* diamond (C), substitutional As impurity next to a substitutional Mg impurity, charge 0, spin 1/2, about C3v symmetry, nucleus: C with 4 C at 1.49 to 1.55 Å, 4.84 Å from the atom with the most spin, mean of 3 alike: HSE06 smallest-magnitude principal value of the ¹³C hyperfine tensor 4.38 MHz, ¹³C hyperfine tensor eigenvalue with the second-largest absolute value 4.42 MHz, principal ¹³C hyperfine coupling constant of largest magnitude 7.16 MHz, core contribution to A_iso(¹³C) -0.44 MHz